Computed values

Crystal; Symmetry; System; Method; Remark; Result
NTi; Fm-3m; under (110)[001] shear, all other stress components relaxed; r2SCAN meta-GGA; -; "ε⊥ (normal to the slip plane) at shear strain γ = 21% -0.5 %; ε⊥ (normal to the slip plane) at shear strain γ = 24.5% -0.6 %; ε⊥ (normal to the slip plane) at shear strain γ = 28% -0.8 %"
breaking of the Si-N bond by HF2⁻(aq) in SiN_x modeled as the cluster Si(NH2)(OH)2-NHSiH3; -; 3 extra explicit H2O, [etchant] = 1 M, associative pathway; ωB97M-V/SMD//B3LYP-D4; this method missed its lab check; "electronic energy of INT3 (adduct) relative to the separated reactants -70.1 kJ mol⁻¹; TS4 electronic energy relative to infinitely separated reactants (Si-N bond scission) -57.7 kJ mol⁻¹; ΔEel(separated reactants → product complex) -131.9 kJ mol⁻¹"
HfF4(100) with one added HfF4 unit; -; reaction Hf* + 4 F* + Hacac(g) → HfF3(acac)(g) + HF(g) at the added Hf atom (originally bonded to 6 F), 1.52 nm² cell; ωB97M-V//r2SCAN+rVV10; r2SCAN+rVV10 missed its lab check on which materials etch; overall reaction energy per atom removed 1.79 eV
the gas-phase dissociative electron attachment e⁻ + AsO2I → AsO2⁻ + I; -; -; r2SCAN-D4//ωB97X-D3(BJ); not checked against measurements; thermodynamic threshold energy at 0 K -1.74 eV
one Y atom on unsupported 1T-PtSe2 monolayer with one missing Pt atom; -; landing site for approach from below; r2SCAN+rVV10; the atom pulls one of the sheet's from its place; "QTAIM charge of Y 1.77 e; Y magnetic moment (Hirshfeld) 0.04 μB; net magnetic moment (spin) 1 μB; shortest yttrium–platinum distance 2.60 angstrom; shortest yttrium–selenium distance 2.87 angstrom"
Y/Ta co-substituted Pca2₁ HfO2 (Y on 6.25% of cation sites, Ta on 6.25% of cation sites); -; unstressed, a single quasi-random Hf28Y2Ta2O64 supercell, uniform P reversal in which polar and spacer layers trade places; r2SCAN+rVV10; -; "mean displacement of the anion sublattice relative to the cation sublattice 0.571 angstrom; average dynamical charge per anion along the switching path -1.95 e"
hydroxylated monoclinic ZrO2(-111), with 4.5 bridging OH per nm²; -; "reaction [C4H8O]H* + Ru(EtCp)2 → [C4H8O]Ru(EtCp)* + EtCpH (Ru(EtCp)2 = bis(ethylcyclopentadienyl)ruthenium) at a full inhibitor layer of butanal (bound by butanal + H* → C4H9O*; 3.0 per nm²), less one molecule per cell,, 1.33 nm² cell"; r2SCAN+rVV10; not checked against measurements; energy change of reaction from isolated reactants to adsorbed products 1.15 eV
substitutional Hf at the Si site 3.0 Å below the Co/Si-terminated CoSi(100) surface; -; -; r2SCAN+rVV10 on rescaled rev-vdW-DF2 geometries; "the same calculation in rev-vdW-DF2 missed its lab check on pure metals; the slab may have a lower magnetic state; the clean slab may be magnetic"; E_sub (Hf replacing Si, solid Hf and Si as references) 1.09 eV
metal-ferroelectric-metal stack of (001)-oriented Pca2_1 Hf0.5Zr0.5O2 and Si-terminated CoSi2(001) at zero bias; -; 8 cation planes thick, ordered alloy, fluorite-type CoSi2 strained to fit the film, abrupt single-domain model, polarization counted from cubic fluorite, with 1 O removed for each outermost cation at its top interface, polarized away from the top interface, at the interface that the polarization points toward; r2SCAN+rVV10; "not checked against measurements; the electrode is strained by up to 5.1%"; "O(film)–Si(electrode) contacts per unit interface area 7.6 per nm²; shortest contact distance between film O and electrode Si atoms 1.73 angstrom; average O(film)–Si(electrode) contact distance 1.73 angstrom; Hf(film)–Si(electrode) contacts per unit interface area 15.1 per nm²; shortest contact distance between film Hf and electrode Si atoms 2.82 angstrom; average Hf(film)–Si(electrode) contact distance 2.96 angstrom"
amorphous phase of In-Ga-Zn-O with 2:2:1 cation stoichiometry; -; "O atom (bonded to 1 In and 2 Ga; 2.03 Å from the defect) at interstitial H (charge +1; as a hydroxyl; nearest metals Ga at 2.4 Å, Zn at 2.6 Å, In at 2.7 Å, Ga at 2.8 Å and In at 2.9 Å)"; r2SCAN meta-GGA; "not checked against measurements; a learned potential made the glass; without the cell's charged background, about 0.2 eV higher per unit of positive charge; with the core hole its sign may differ"; "initial-state O 1s core-level binding energy shift relative to the O average in the defect-free film -0.21 eV; initial-state oxygen 1s core-electron binding energy minus that of the same atom without the defect 0.22 eV"
Si; Fd-3m; interstitial H at the full screw dislocation core, Burgers vector 1/2⟨110⟩, line along ⟨110⟩, core structure: glide set, reconstructed with a double period, one defect per 15.4 Å of line; HSE06 on r2SCAN geometries; the same calculation in r2SCAN missed its lab check; segregation energy to the dislocation for charge state +1, sign chosen so that positive means attraction 0.78 eV
Al2Cu; I4/mcm; interstitial carbon atom (C(i)), lowest-energy site, C coordinated by 4 Al, relative to C in diamond; r2SCAN meta-GGA; not checked against measurements; energy of solution ΔE_sol (ZPE not included) 1.12 eV
gaseous SbFBr; -; name: bromofluoroantimony; ωB97M-V//ωB97X-D3(BJ); -; "Sb 5p component of the MO emptied upon vertical ionization 80 %; Br 4p component of the MO emptied upon vertical ionization 12 %; F 2p component of the MO emptied upon vertical ionization 5 %; rms radius of the hole orbital for vertical ionization 1.8 angstrom"
Cr single atom on freestanding 1H-MoS2 (monolayer) with a 21.8° tilt grain boundary of 5-7 dislocation cores and Mo-Mo bonds; -; adsorbed state, relaxed; r2SCAN+rVV10; this method missed its lab check; perpendicular distance from the mid-plane of the sheet 1.75 angstrom
OH(ads) → H(ads) + O(ads) on Rh(111) with 9.9 O atoms per nm² preadsorbed; -; slab cell with a surface area of 1.01 nm²; rev-vdW-DF2; "the layer rearranges into a higher form than its reference, and a lower one may exist; the search may have missed a lower arrangement of the layer"; "stretched O-H bond length in the TS geometry (bond breaking) 1.41 angstrom; magnitude of the imaginary vibrational wavenumber at the saddle point, slab kept rigid 1270 cm-1; net adsorbate charge at the transition state from Bader analysis -0.50 e; zero-point energy correction to the forward activation energy -0.19 eV"
P42/nmc-phase ZrO2 whose cation sites are 6.25% Mn and whose O sites are 3.12% vacant, the vacancies compensating the dopant; -; zero external stress, random alloy modelled by one Zr30Mn2O62 SQS; HSE06 on r2SCAN+rVV10 geometries; not checked against measurements; calculated energy gap (counting any defect levels) 3.98 eV
gas-phase dissociative ionization e⁻ + FeMe2 → FeMe⁺ + CH3 + 2 e⁻; -; -; CCSD(T)//ωB97X-D3(BJ); not checked against measurements; thermodynamic threshold energy at 0 K 9.78 eV
otherwise H-covered Si(001)-2×1, with one P atom just under the site; -; reaction Cl* + H* → HCl(g) (recombinative desorption) at the two atoms of one dimer (Si-Cl and Si-H), 2.36 nm² cell; HSE06-D3(BJ)//r2SCAN+rVV10; r2SCAN+rVV10 missed its lab check on barriers; reverse activation barrier measured from the adsorbed final state 0.26 eV
reactant complex of the gas-phase protolysis Si(CH3)3(N(CH3)2) + HCOOH → Si(CH3)2(N(CH3)2)(OCHO) + CH4; -; singlet state; ωB97M-V//ωB97X-D3(BJ); not checked against measurements; ΔH(298 K) relative to separated reactants -48.3 kJ mol⁻¹
tetragonal (P4mm) PbTiO3(001) sandwiched between RuO2-terminated SrRuO3(001) electrodes under short-circuit conditions; -; tFE = 21 cation layers, PbO-terminated, cubic perovskite SrRuO3 strained to the FE lattice, sharp interfaces, single domain; LDA on r2SCAN+rVV10 geometries; "the same calculation in HSE06 missed its lab check; carriers spilled into the film in r2SCAN+rVV10, so barriers and fields reflect a pinned band edge, not the interface"; "Φn (P pointing away from the interface) 1.00 eV; φBn at the interface where P points from the film into the electrode -0.19 eV; hole barrier height for polarization directed away from the interface 0.60 eV; hole barrier height for polarization directed toward the interface 1.79 eV"
amorphous oxide of In and Zn in the atomic ratio 1:2; -; "O atom (neighbours In at 2.08 Å (which has 5 O), In at 2.17 Å (4 O), In at 2.19 Å (5 O); 2.56 Å from the defect) at an O vacancy (charge +1; the missing O was bonded to 2 In and 2 Zn; nearest metals In at 1.7 Å, Zn at 2.2 Å, Zn at 2.5 Å, In at 2.6 Å and Zn at 2.9 Å)"; r2SCAN meta-GGA; "a learned potential made the glass; it may ionize in a larger cell; this form is never the stable one in HSE06"; "atomic s spin population ρs in the PAW sphere 0.006 electrons; p component of the local spin magnetization in the PAW sphere 0.061 electrons"
NiSi; Pnma; Cl(i) migration, stable configuration: substitutional Cl on the Si sublattice plus the ejected Si atom; RPBE on rescaled r2SCAN geometries; "not checked against measurements; the small cell strains the interstitial, raising its energy; the small cell strains the saddle, raising its energy; an unconverged hop may be higher; a lower path may have been missed; reaching this path from the most stable site may cost more"; "migration energy for three-dimensional diffusion excluding zero-point energy 1.47 eV; energy barrier to diffusion in 3D with zero-point vibrational energy from r2SCAN 1.47 eV"
4H-CSi; P6_3mc; iron atom occupying a silicon lattice site (Fe(Si)), 4H polytype, charge -2, spin 2, on the hexagonal site of Si, about Cs symmetry, nucleus: C with 3 Si at 1.82 Å and 1 Fe at 2.04 Å, 2.04 Å from the atom with the most spin, mean of 2 alike; DD-PBE0 on HSE06 geometries; sensitive to the k-mesh; "isotropic HFCC for ¹³C -2.99 MHz; axial component b of the carbon-13 hyperfine tensor (A∥ = a + 2b) 1.65 MHz; net unpaired spin inside the atomic Voronoi polyhedron 0.057 electrons"
Cs–Lu pair (neutral atoms, isolated); -; spin-polarized (unrestricted), lowest state found; scalar-relativistic MP2; unlike r2SCAN's; "Nα − Nβ at R = 1.4 Å 2; Nα − Nβ at R = 1.5 Å 2; Nα − Nβ at R = 1.6 Å 2"